Calculated properties

Task: estimate the HSE06 result for Ba₂SeF₂ (P3̄m1).
Answer: theoretical minimum vertical gap between the valence and conduction bands 4.13 eV

Q: What does r2SCAN give for Sr₂AlRuO₆ (Fm3̄m)?
A: The heat of formation is -2.63 eV per atom.

Task: estimate the PBE0 result for Lu3BO6 (Cmc21).
Answer: magnetization M 0.00 Bohr magnetons per atom

Q: What does HSE06 give for Rb₂PtH₄ (I4/mmm)?
A: The theoretical band gap Eg is 3.63 eV.

Task: estimate the r2SCAN result for PbHfF6 (Cmme).
Answer: Pb s character of the valence band edge 33 %

Q: What does r2SCAN give for Pd₂Sn₃Bi (R3m)?
A: The magnetization M is 0.00 Bohr magnetons per atom.

Q: What does r2SCAN give for Sr₂MnOsO₆ (C2/c)?
A: The heat of formation is -2.32 eV per atom.

Task: estimate the r²SCAN+rVV10 result for K₂Sc₂GeSe₅ (R3m).
Answer: heat of formation -1.53 eV per atom

Q: What does r2SCAN give for Li6BeN3 (R-3m) (remark: the magnetic order is undecided)?
A: The highest magnetic moment on any atom is 0.75 μB, the net magnetization is 0.12 T, the absolute spin polarisation at the Fermi level is 95 % and the energetic preference for ferromagnetism over the lowest-lying alternative ordering is 0.1 meV per magnetic atom.

Q: What does r2SCAN give for Cs₂AgAu (Fm3̄m)?
A: The cell volume per atom is 41.1 Å³/atom.

Q: What does HSE06 give for Rb₂TiVF₆ (C2/m)?
A: The magnetization M is 0.10 Bohr magnetons per atom.

Q: What does r²SCAN+U give for MnV₂O₇ (Cmmm)?
A: The calculated density is 2.29 g/cc and the energy relative to competing phases is 96 meV per atom.

Q: What does r²SCAN+U+rVV10 give for Cs₂Cr₂Cl₅F (C2)?
A: The largest altermagnetic splitting between spin-up and spin-down bands is 0.24 eV, the average altermagnetic spin splitting is 0.065 eV and the altermagnetic (AM) stabilisation energy ΔE = min(E_non-AM) − min(EAM) is 5.9 meV per magnetic atom.

Task: estimate the r2SCAN result for LiScU₂O₈ (C2/m).
Answer: calculated density 7.11 g/cc, energy relative to competing phases 12 meV per atom and cohesive energy 6.55 eV per atom

Task: estimate the rev-vdW-DF2 result for InTeI (R-3m).
Answer: heat of formation -0.36 eV per atom

Q: What does r2SCAN give for ordered Rb₀.₅Li₀.₅Sn (Fd3̄m)?
A: The calculated density is 3.79 g/cc, the energy relative to competing phases is 42 meV per atom and the cohesive energy is 2.53 eV per atom.